DFT results

compound; case; functional; remark; result
amorphous ZnSnO3; reaction Sn-O + HF → Sn-F + H-O of one molecule with one Sn-O bond, mean over 3 typical bonds; r²SCAN+rVV10; "this method missed its lab check on reaction energies; a learned potential made the glass; the search is unsure in glasses with a metal; many such bonds gave no path; at some sites the attacked bond doesn't fully break; at some sites it includes a lasting rearrangement of the glass"; reaction energy (from the free gas and the empty glass, negative if favourable) -0.44 eV
the reaction H2* → 2 H* on Ir(111) precovered with 5.8 N per nm²; 1.03 nm² cell; rev-vdW-DF2; "not checked against measurements; a stray imaginary mode, so a lower structure may lie near"; reaction energy (each species adsorbed separately) -0.85 eV
*CCHCHCHCCHCHC → *CCHCHCCCHCHC + *H over Pt(111); -; RPBE//rev-vdW-DF2; not checked against measurements; reaction energy (each species adsorbed separately) -0.25 eV
the reaction CF* → C* + F* on Ru(0001) precovered with 3.9 C per nm²; 1.02 nm² cell; RPBE//rev-vdW-DF2; "not checked against measurements; the layer rearranges into a higher form than its reference, and a lower one may exist; the search may have missed a lower arrangement of the layer"; reaction energy (each species adsorbed separately) 0.52 eV
reaction Al(dmap)(CH3)* → Al(dmap)* + CH3* on Al/Cu-terminated θ-CuAl2(101); dmap: 1-dimethylamino-2-propoxide; optB88-vdW//rev-vdW-DF2; this method puts whole depositions too far uphill; reaction energy (each species adsorbed separately) 0.29 eV
reaction Al(N(CH3)2)2(Me-amd)* → Al(N(CH3)2)2* + Me-amd* on Al-terminated Ni2Al3(10-11); Me-amd: N,N'-dimethylacetamidinate; RPBE//rev-vdW-DF2; this method puts whole depositions too far uphill; reaction energy (each species adsorbed separately) -0.98 eV
the reaction ZrCp2Cl2* + H* → ZrCp2Cl* + HCl* on Al-terminated D023-ZrAl3(110); -; rev-vdW-DF2; this method puts whole depositions too far uphill; reaction energy (each species adsorbed separately) 1.31 eV
Ge(111) capped by a monolayer of H, one on each topmost Ge; etch step (*Ge)GeCl3 + Cl(g) → *Ge• + GeCl4(g) (Cl• breaking the last Ge-Ge back bond), 1.25 nm² supercell; rev-vdW-DF2//r²SCAN+rVV10; "not checked against measurements; without the halogen atom's spin-orbit coupling"; reaction energy (from the separated reactants to the separated products, at the best site found) -1.04 eV